First-principles data

formula & symmetry & system & theory & remark & result \\
\hline
W$_{2}$Ta & Fmmm, No. 69 & - & vdW-DF-C09 & - & electronic density of states near the Fermi level (within about 0.4 eV) 0.477 states/eV per atom \\
trigonal ordered MnNiSe$_{0.5}$S$_{0.5}$Te & P3m1 & 1/1 superlattice & PBE & doubtful & magnetization M 0.8 μ_B/atom \\